Q: What does LAK on r2SCAN geometries give for an In atom (bonded to 6 O; 2.68 Å from the defect) at interstitial H (charge +1; as a hydroxyl; nearest metals Zn at 2.4 Å, Zn at 2.6 Å, In at 2.7 Å, Ga at 3.0 Å and In at 3.0 Å) in a-InGaZnO4 obtained at a quenching rate of 270 K ps⁻¹ (remark: such values missed their lab check, which had only other elements; a learned potential made the glass; includes a lasting rearrangement of the glass)?
A: The ¹¹⁵In NQCC (C_Q) is 186 MHz.